First-principles data

Calculations on Ga substituting for Mg in MgCu2Zn4 [I4/mmm] (1 in 4) with DFT (PBEsol) yield a density of states within about 0.4 eV of the Fermi energy of 0.310 states/eV per atom. With hybrid DFT (HSE06), we obtain for a neutral titanium-site vacancy (site 2 of 2) in O<sub>8</sub>Ti<sub>3</sub>W [No. 71] (simulation box of 36 atoms) a density of states within about 0.4 eV of the Fermi energy of 0.104 states/eV per atom, a spin polarisation near the Fermi level of 58.77 %, a net magnetic moment of the simulation cell (spin only) of 2 Bohr magnetons and a largest local spin magnetic moment μ<sub>spin</sub> of 0.349 Bohr magnetons. With DFT (PBEsol), we obtain for F<sub>6</sub>NiRh [No. 148] (remark: doubtful: the moment doesn't fit the electron count, so bands are partly filled on this k-mesh) a density of states within about 0.4 eV of the Fermi energy of 0.728 states/eV per atom, a spin polarisation near the Fermi level of -39.65 % and a largest local spin magnetic moment μ<sub>spin</sub> of 1.744 Bohr magnetons. With vdW-DF-cx, we obtain for niobium-site copper in NbS [No. 156] (site fraction 1/18) a density of states within about 0.4 eV of the Fermi energy of 0.561 states/eV per atom. With HSE12, we obtain for Ta substituting for In in Nb3In [Pm-3n] (1 in 8) a density of states within about 0.4 eV of the Fermi energy of 0.808 states/eV per atom. Calculations on Cd<sub>3</sub>PbS<sub>4</sub> [No. 221] with r2SCAN+rVV10 yield a density of states within about 0.4 eV of the Fermi energy of 0.105 states/eV per atom and an energy of mixing ΔE<sub>mix</sub> (reference states: PbS and CdS, both in space group Fm-3m) of 61.46 meV/atom. Calculations on platinum-site lead in Co<sub>2</sub>Fe<sub>2</sub>Ni<sub>7</sub>Pt [No. 123] (site fraction 1/4) with DFT (PBEsol) yield a density of states within about 0.4 eV of the Fermi energy of 1.064 states/eV per atom, a spin polarisation near the Fermi level of -41.69 %, a net magnetic moment of the simulation cell (spin only) of 50.69 Bohr magnetons and a largest local spin magnetic moment μ<sub>spin</sub> of 2.755 Bohr magnetons. Calculations on a neutral selenium-site vacancy (site 1 of 4) in HfPt<sub>2</sub>Se<sub>8</sub>Sn [No. 12] (simulation box of 24 atoms) with OFR2 yield a density of states within about 0.4 eV of the Fermi energy of 0.268 states/eV per atom. With DFT (PBEsol), we obtain for Cu substituting for Ni in HfPdNiAl [P63mc] (1 in 8) a density of states within about 0.4 eV of the Fermi energy of 0.533 states/eV per atom. With DFT (PBEsol), we obtain for palladium-site platinum (10-fold site) in P<sub>2</sub>Pd<sub>7</sub>Sc [No. 139] (site fraction 1/35) a density of states within about 0.4 eV of the Fermi energy of 0.360 states/eV per atom. Calculations on Ti substituting for Hf (site 3 of 3) in Hf5In [P4/mmm] (1 in 20) with OFR2 yield a density of states within about 0.4 eV of the Fermi energy of 1.071 states/eV per atom. With BEEF-vdW, we obtain for Mg4La5Ag [P4/mmm] a density of states within about 0.4 eV of the Fermi energy of 1.115 states/eV per atom.